| formula | space group | system | method | result |
|---|---|---|---|---|
| LiOsWO₆ | P321, no. 150 | compare: mixture | LDA | V0 (LDA) 9.93 A^3/atom; formation energy in the local density approximation -2.024 eV atom⁻¹; largest atomic magnetic moment in the local density approximation 0.00 μ_B |
| Rb₅Co₂F₁₂ | P4/m, no. 83 | - | r2SCAN+U | volumetric mass density 3.76 g/cc; decomposition energy ΔEd (compound minus competing phases) 19 meV/atom |
| FeCrV₂O₈ | Pmma, no. 51 | - | r2SCAN+U | volume 11.7 A^3/atom |
| Zn₄ON₂ | R3m, no. 160 | - | r2SCAN+rVV10 | E_f -0.50 eV atom⁻¹ |